Calculated properties

formula; system; theory; remark; Arrhenius activation energy referenced to the adsorbed state at 250 °C [eV]; log10 of the first-order rate constant for reaction of the adsorbed species, in s⁻¹, at 250 °C; log10 of the back-reaction rate constant in s⁻¹ at 250 °C; decadic logarithm of the reaction probability per incident molecule at 250 °C
amorphous SiO2 with 4.1 OH/nm²; "reaction [C5H9O2]* + Mo(CO)6 → [C5H9O2]Mo(CO)5* + CO at a full inhibitor layer of pivalic acid (bound by tBuCOOH + OH* → C5H9O2* + H2O; 2.8 per nm²), less one molecule per cell,, 1.45 nm² supercell, gas pressure 10 Pa"; transition-state theory on optB88-vdW//r2SCAN+rVV10; "not checked against measurements; an unconfirmed saddle; one patch of a glass that a learned potential made; the slab has a lower form; with estimated vibrations"; 1.33; -0.1; 8.6; -8.8